Computed values

We ran r2SCAN on Au4Cu3Zn2 in C2/m and found that its reflectance (450 nm) is 49 %, its reflectance (550 nm) is 70 %, its reflectance (633 nm) is 88 % and its reflectance (650 nm) is 89 %.
We ran r2SCAN on Cu7Rh in Fm-3m and found that its unscreened plasma energy of free electrons is 5.40 eV, its plasmonic quality −ε1/ε2 at 633 nm is 0.67, its sunlight absorbed by an opaque piece is 30 %, its daylight through a 10 nm film is 22 % and its mean interband ε2 from 800 to 2500 nm is 43.
When C17H14FNO3 in P21 is calculated with r2SCAN+rVV10, the electron density of states mass is 15 m_e, the effective density of conduction states at 300 K is 1.4e+21 per cm³, the distance to the next conduction band is 0.00 eV, the hole mass is 19 m_e, the hole density of states mass is 12 m_e and the effective density of valence states at 300 K is 1e+21 per cm³.
We ran r2SCAN shifted to the HSE06 gap on Li4HfRuO6 in C2 and found that its refractive index at 589 nm (nearly perpendicular to the ab plane) is 2.06, its refractive index at 589 nm (at 7° from a) is 2.25 and its refractive index at 589 nm (along b) is 2.56.
When F6GaRu in R-3 is calculated with HSE06, the computed least direct gap is 2.84 eV.
We ran r2SCAN+U+rVV10 on I8Mn3Na in R-3m and found that its magnetic moment is 1.17 μB per atom.
When Br6CrCs2Na in P-3m1 is calculated with r2SCAN+U+rVV10, the electron effective mass is 3.10 electron masses.
When O9P2Sr2Te in P-1 is calculated with r2SCAN, the electron density of states mass is 2.5 m_e, the effective density of conduction states at 300 K is 1e+20 per cm³, the distance to the next conduction band is 1.14 eV, the hole mass is 5.3 m_e, the hole density of states mass is 5.6 m_e and the effective density of valence states at 300 K is 3.3e+20 per cm³.